* AuSn2Bi (No. 123): PET-OMat-S (machine-learned potential) elastic Debye temperature 119.3 K
* PtAg2Au2 (No. 8): r2SCAN density 15.83 g/cm³, mean distance to the nearest neighbour 2.854 Å, lattice constant a 9.065 Å, lattice constant b 4.097 Å, lattice constant c 6.402 Å, β of the conventional cell 134.8 °
* Sn3C4 (No. 12): PBEsol energy of formation 0.95 eV/atom
* TiCu3 (No. 225): AM05 volume 12.4 Å³/atom
* Na2LiVH6 (No. 225): v2-sregTM calculated band gap 0.00 eV
* Li2SnGeS4 (No. 8), -1% biaxial strain in the (100) plane: LAK energy relative to the unstrained cell 1.226 meV/atom, mean in-plane stress, positive in tension -0.861 GPa
* LaYTi2O6 (No. 123): SCAN density of states within about 0.2 eV of the Fermi level 0.410 states/eV per atom
* Hg4SSe2Te (C2): PBEsol energy of formation -0.17 eV/atom
* Ta2Fe3Al (No. 123): r2SCAN calculated band gap 0.00 eV
* Pt3AgCu4In4 (P3m1): PET-OMat-S (machine-learned potential) energy of formation -0.12 eV/atom
* Ta2N (P-31m), +2.4% uniaxial strain along [1-100], other dimensions held: HSE12 density of states within about 0.2 eV of the Fermi level 0.246 states/eV per atom, energy relative to the unstrained cell 11.88 meV/atom, uniaxial stress, positive in tension 11.95 GPa
* P2S7 (No. 2): r2SCAN+D3(BJ) lattice constant a 6.009 Å, lattice constant b 6.480 Å, lattice constant c 11.09 Å, density 2.228 g/cm³, mean distance to the nearest neighbour 2.003 Å